Computed values

SnTaNbO6 in Cm; PBEsol; lowest optical phonon at the zone centre (negative if imaginary) -66.60 cm⁻¹
Y2BiTe in R-3m; MACE-MPA-0 (machine-learned potential); lowest optical phonon at the zone centre (negative if imaginary) 97.58 cm⁻¹
Zr3TiVN5 in Imm2; MACE-MPA-0 (machine-learned potential) (remark: not the ground state); lowest optical phonon at the zone centre (negative if imaginary) 76.18 cm⁻¹
CaNiAsN in P4/nmm; MACE-MPA-0 (machine-learned potential); lowest optical phonon at the zone centre (negative if imaginary) 100.6 cm⁻¹
K2CuIrH6 in P-3m1; LDA; lowest optical phonon at the zone centre (negative if imaginary) -39.95 cm⁻¹
MgLaAgIn in F-43m; PBEsol; lowest optical phonon at the zone centre (negative if imaginary) 76.49 cm⁻¹
CuIrS2 in P2_1/m; PBEsol; lowest optical phonon at the zone centre (negative if imaginary) 75.87 cm⁻¹
La6AlTe2 in P-62m; PET-MAD-S 1.6 (machine-learned potential); lowest optical phonon at the zone centre (negative if imaginary) 11.48 cm⁻¹
ZrTa2Fe3 in P4/mmm; SevenNet-l3i5 (machine-learned potential); lowest optical phonon at the zone centre (negative if imaginary) 56.13 cm⁻¹
HfTi4C2N3 in C2/m; PBEsol; lowest optical phonon at the zone centre (negative if imaginary) 186.8 cm⁻¹
Ta3W2Mo2 in P-1; PET-MAD-S 1.6 (machine-learned potential); lowest optical phonon at the zone centre (negative if imaginary) 103.4 cm⁻¹
CoPdSi in P4/nmm; PBEsol; lowest optical phonon at the zone centre (negative if imaginary) 127.3 cm⁻¹